r2SCAN+rVV10 predicts that orthorhombic NdFe2Al (No. 51) has a width of the hyperbolic range of photon energy of 0.00 eV, a chroma C* of 0.0, a lightness L* of 77, a redness a* of 0.00, a yellowness b* of 0.0 and a least plasma energy over polarisations of 2.72 eV.
r²SCAN gives monoclinic Au3Cd7 (No. 12) (no spin) a formation energy of -0.13 eV per atom.
Eliashberg theory (on r2SCAN's linear response, with PBEsol's spin-orbit correction) gives Th2Mo2C3 (C2/m) a Sommerfeld coefficient γ in r2SCAN, with any correction for spin-orbit coupling of 5.89 mJ/(mol K²), a superconducting temperature by anisotropic Eliashberg theory in r2SCAN, with any correction for spin-orbit coupling of 0.0 K, an electron-phonon coupling λ of 0.26, a superconducting temperature by isotropic Eliashberg theory of 0.0 K, a product of λ and the phonons' mean square energy in r2SCAN, with any correction for spin-orbit coupling of 430 meV² and a logarithmic mean energy of the phonons that couple in r2SCAN, with any correction for spin-orbit coupling of 26.7 meV.
r2SCAN+rVV10 gives tetragonal SrTh2Te5 (No. 140) a bulk modulus of 44 GPa.